Computed values

Crystal & Symmetry & Theory & Result \\
\hline
Sm$_2$Ni$_3$Si$_5$ & Ibam, no. 72 & r2SCAN & interband ε2 (0.5 eV) 65; interband ε2 (0.75 eV) 44; interband ε2 (1 eV) 38; interband ε2 (1.25 eV) 28; interband ε2 (1.5 eV) 21; interband ε2 (2 eV) 18 \\
half-Heusler DyPtBi & - & r2SCAN & interband ε2 (3 eV) 14; interband ε2 (5 eV) 11 \\
BaIrSn$_5$ & P4/mmm, no. 123 & r2SCAN & interband ε2 (3 eV) 17; interband ε2 (5 eV) 6.0 \\
ThRh4B4 & P42/nmc & r2SCAN & interband ε2 (0.5 eV) 58; interband ε2 (0.75 eV) 54; interband ε2 (1 eV) 33; interband ε2 (1.25 eV) 27; interband ε2 (1.5 eV) 23; interband ε2 (2 eV) 17 \\
NiRh$_3$As$_2$ & Ibam, no. 72 & r2SCAN & interband ε2 (0.5 eV) 33; interband ε2 (0.75 eV) 22; interband ε2 (1 eV) 19; interband ε2 (1.25 eV) 26; interband ε2 (1.5 eV) 28; interband ε2 (2 eV) 20 \\
AuBi$_2$As & R3m, no. 160 & r2SCAN+rVV10 & interband ε2 (3 eV) 9.8; interband ε2 (5 eV) 3.4 \\
Mg$_3$HfRh$_4$ & R$\bar{3}$m, no. 166 & r2SCAN & interband ε2 (3 eV) 11; interband ε2 (5 eV) 9.4 \\
YCo$_2$GeP & I4mm, no. 107 & r2SCAN & interband ε2 (3 eV) 10; interband ε2 (5 eV) 8.3 \\
BaGa & Pnma, no. 62 & r2SCAN & interband ε2 (0.5 eV) 10; interband ε2 (0.75 eV) 15; interband ε2 (1 eV) 16; interband ε2 (1.25 eV) 24; interband ε2 (1.5 eV) 18; interband ε2 (2 eV) 19 \\
Y3Cu5 & Cmcm & r2SCAN & interband ε2 (0.5 eV) 103; interband ε2 (0.75 eV) 73; interband ε2 (1 eV) 49; interband ε2 (1.25 eV) 35; interband ε2 (1.5 eV) 24; interband ε2 (2 eV) 11 \\
CaAlGe & P$\bar{6}$m2, no. 187 & r2SCAN & interband ε2 (3 eV) 11; interband ε2 (5 eV) 6.9 \\
Cu$_4$ZnS$_4$ & I$\bar{4}$2m, no. 121 & r2SCAN & interband ε2 (0.5 eV) 23; interband ε2 (0.75 eV) 5.1; interband ε2 (1 eV) 2.0; interband ε2 (1.25 eV) 0.93; interband ε2 (1.5 eV) 0.45; interband ε2 (2 eV) 0.08 \\
LaY2Ir2PtZn3 & Amm2 & r2SCAN & interband ε2 (3 eV) 15; interband ε2 (5 eV) 7.0 \\
Rb3Sb2OCl10 & I4/mmm & r2SCAN+rVV10 & interband ε2 (0.5 eV) 2.5; interband ε2 (0.75 eV) 2.2; interband ε2 (1 eV) 1.3; interband ε2 (1.25 eV) 0.28; interband ε2 (1.5 eV) 0.05; interband ε2 (2 eV) 0.00 \\
Ca$_2$NiGa & R3m, no. 160 & r2SCAN+rVV10 & interband ε2 (3 eV) 3.9; interband ε2 (5 eV) 2.7 \\
YZrB4 & Immm & r2SCAN & interband ε2 (3 eV) 13; interband ε2 (5 eV) 8.6 \\
YSc$_3$Zn$_8$ & P3m1, no. 156 & r2SCAN & interband ε2 (3 eV) 8.8; interband ε2 (5 eV) 12 \\
Hg & P6/mmm, no. 191 & r2SCAN & interband ε2 (3 eV) 19; interband ε2 (5 eV) 2.3 \\
YNi$_3$P$_2$ & C2/m, no. 12 & r2SCAN & interband ε2 (0.5 eV) 54; interband ε2 (0.75 eV) 44; interband ε2 (1 eV) 34; interband ε2 (1.25 eV) 25; interband ε2 (1.5 eV) 21; interband ε2 (2 eV) 15 \\
Sc5PdGa2 & I4/mcm & r2SCAN & interband ε2 (3 eV) 8.0; interband ε2 (5 eV) 6.3 \\
Mn$_2$VGa & P4/mmm, no. 123 & r2SCAN & interband ε2 (3 eV) 19; interband ε2 (5 eV) 9.1 \\
SrYPd$_2$Al$_4$ & Amm2, no. 38 & r2SCAN & interband ε2 (0.5 eV) 77; interband ε2 (0.75 eV) 38; interband ε2 (1 eV) 23; interband ε2 (1.25 eV) 22; interband ε2 (1.5 eV) 17; interband ε2 (2 eV) 15 \\
TaMn & Pm$\bar{3}$m, no. 221 & r2SCAN & interband ε2 (0.5 eV) 0.45; interband ε2 (0.75 eV) 1.3; interband ε2 (1 eV) 4.2; interband ε2 (1.25 eV) 18; interband ε2 (1.5 eV) 26; interband ε2 (2 eV) 35 \\
BaIrGe$_3$ & I4mm, no. 107 & r2SCAN & interband ε2 (3 eV) 15; interband ε2 (5 eV) 9.7 \\
MoRh$_2$Ir & Cmcm, no. 63 & r2SCAN & interband ε2 (0.5 eV) 71; interband ε2 (0.75 eV) 65; interband ε2 (1 eV) 47; interband ε2 (1.25 eV) 44; interband ε2 (1.5 eV) 46; interband ε2 (2 eV) 52 \\
LaPtSb & P63/mmc & r2SCAN+rVV10 & interband ε2 (3 eV) 12; interband ε2 (5 eV) 8.3 \\
BaAuIn$_2$Al & I4mm, no. 107 & r2SCAN & interband ε2 (3 eV) 14; interband ε2 (5 eV) 4.7 \\
Ba$_2$Pd$_6$ZnBi & C2/m, no. 12 & r2SCAN & interband ε2 (3 eV) 9.1; interband ε2 (5 eV) 4.3 \\
VRuRhGa & P4mm, no. 99 & r2SCAN & interband ε2 (0.5 eV) 67; interband ε2 (0.75 eV) 29; interband ε2 (1 eV) 19; interband ε2 (1.25 eV) 23; interband ε2 (1.5 eV) 25; interband ε2 (2 eV) 27 \\
La6As2PS3 & C2/m & r2SCAN+rVV10 & interband ε2 (3 eV) 5.4; interband ε2 (5 eV) 6.9 \\
Sr$_5$CaMg$_6$ & Immm, no. 71 & r2SCAN & interband ε2 (3 eV) 4.6; interband ε2 (5 eV) 1.5 \\
CaY2Ag3 & P-3m1 & r2SCAN & interband ε2 (3 eV) 4.9; interband ε2 (5 eV) 4.7 \\